Computed values

compound, case, method, remark, result
a-HfO₂ slab with 6.7 surface OH per nm², "reaction C8H17S* + H* → OctSH at a full inhibitor layer of 1-octanethiol (bound by OctSH + OH* → C8H17S* + H2O; 4.2 per nm²), slab cell with a surface area of 1.19 nm²", transition-state theory on optB88-vdW//r2SCAN+rVV10, r2SCAN+rVV10 missed its lab check on layers' densities and losses; one patch of a glass that a learned potential made; the loss may only thin the layer, "log10 of the net rate per site in s⁻¹, ignoring competing reactions (150 °C) -1.4; log10 of the net rate per site in s⁻¹, ignoring competing reactions (250 °C) 2.7; log10 of the net rate per site in s⁻¹, ignoring competing reactions (350 °C) 5.5; log10 of the net rate per site in s⁻¹, ignoring competing reactions (450 °C) 7.5"
bare (100) face of TiN, "RuO4 adsorbed on a full inhibitor layer of butyltrihydroxysilane (bound by Si(nBu)(OH)3 → SiC4H11O3* + ½ H2; 5.6 per nm²), less one molecule per cell,, slab cell with a surface area of 1.78 nm²", optB88-vdW//r2SCAN+rVV10, "not checked against measurements; includes a rearrangement of the surface; its electronic state is in doubt; the adsorbed precursor is ionized, so this holds only at about one per cell", molecular adsorption energy (negative if bound) -1.39 eV